Computed values

When Si: silicon with 1 C, 2 O and 2 H added, structure 9ace20 is calculated with PBEsol, the energy change from the start is -0.43 eV. We ran PBEsol on HfO2: polar orthorhombic HfO2 with 1 C, 1 Ti and 1 H added, and 1 Hf removed, in charge state +1, structure 9fc1bd and found that its energy change from the start is -1.72 eV.